Q: What does r2SCAN give for a Ga atom (bonded to 5 O; 3.77 Å from the defect) at an O vacancy holding two H (charge +2; as one H on metal and a hydroxyl; the missing O was bonded to 3 Zn; nearest metals Zn at 1.8 Å, Zn at 2.2 Å, Zn at 2.5 Å, Zn at 3.2 Å and In at 3.7 Å) in amorphous InGaZnO4 (cooled at 270 K/ps) (remark: not checked against measurements; a learned potential made the glass; without the cell's charged background, about 0.2 eV higher per unit of positive charge; with the core hole its sign may differ)?
A: The initial-state gallium 1s core-electron binding energy minus its mean value in the film without defects is 0.32 eV and the Ga 1s binding energy shift without final-state effects, relative to the same atom in the absence of the defect is 0.14 eV.

Q: What does r2SCAN+rVV10 give for the reaction Si-O + H2O → Si-OH + H-O of one molecule with one Si-O bond in amorphous SiO2 of low density (at one 1.63 Å bond picked as typical, with the attacked Si bonded to 4 O, and the leaving O to 2 Si at an angle of 127° to the bond, with the molecule beside it, before it reacts) (remark: the glass is a bond-switching model)?
A: The Bader effective charge of the Si being attacked is 3.26 e, the net atomic charge of the leaving O from Bader analysis is -1.62 e, the atoms-in-molecules (AIM) net charge of the molecule's oxygen is -1.23 e and the net atomic charge of the transferred H from Bader analysis is 0.61 e.

Q: What does transition-state theory on r2SCAN+rVV10 give for the reaction pyrrole → NC4H4* + H* (by N-H scission) on amorphous HfO₂ with 6.7 OH/nm² (1.19 nm² cell, gas at 10 Pa) (remark: this method missed its lab check on sticking probabilities; a higher saddle may lie on the way; an approximate top, which may be no true saddle; one patch of a glass that a learned potential made; with estimated vibrations)?
A: The log₁₀ of the Arrhenius prefactor for the surface reaction starting from the adsorbed state, in s⁻¹, at 250 °C is 11.6 and the log k (base 10, k in s⁻¹) for the surface reaction from the adsorbed state at 250 °C is 6.8.

Task: estimate the transition-state theory on HSE06-D3(BJ)//r2SCAN+rVV10 result for the reaction GaCl3(g) + H* → GaCl2* + HCl(g) (exchange with a surface group; the two bonds swap partners) at a surface Si atom on H-covered Si(111) (1.15 nm² cell) (remark: not checked against measurements).
Answer: log₁₀ of the first-order rate constant for reaction from the adsorbed state, in s⁻¹, at 800 °C 6.9 and log₁₀ of the first-order rate constant for reaction from the adsorbed state, in s⁻¹, at 1000 °C 7.9

Q: What does r2SCAN+rVV10 give for the etch step CCl4(g) → CCl3 (on 2 Ru) + Cl (on 3 Ru), where the CCl3 is held only through its Cl, with no bond from its C to the surface (CCl4 breaking its C-Cl bond) on Ru(0001) at zero adsorbate coverage (1.01 nm² cell) (remark: not checked against measurements; a far lower form of the product probably exists)?
A: The reaction energy referenced to the separated reactants is -2.62 eV.